Computed values

hydroxylated (-111) surface of monoclinic HfO2 with 2.3 terminal and 2.3 bridging OH groups per nm², C atom (bonded to 2 C and Si) of intact adsorbed SiPh(OMe)3, adsorbed at an areal density of 0.76/nm² by r2SCAN+rVV10 → C–C bond length 1.40 Å, length of the C–Si bond 1.86 Å, vertical offset Δz from the highest non-H atom of the pre-adsorption surface 1.6 Å
4H-SiC, substitutional Al on the Si site adjacent to a native C interstitial, 4H polytype, charge state -1, point group Cs by HSE06 at r2SCAN's lattice → d(C–C) at the defect 1.343 Å
diamond cubic Si in Fd-3m, substitutional C dopant adjacent to the C interstitial, D2d configuration, defect charge 0 by DFT (r2SCAN) (remark: the ground state's spin is unsure) → d(C–C) at the defect (64-site cell, 1 k-point) 1.429 Å, total spin magnetic moment 2 Bohr magnetons
baddeleyite (ZrO2), substitutional C on the O site adjacent to substitutional C on the O site, C1-symmetry pair on oxygen sites with coordination numbers 4 and 3, Q = -2 e by PBEsol at r2SCAN's lattice → d(C–C) at the defect 1.506 Å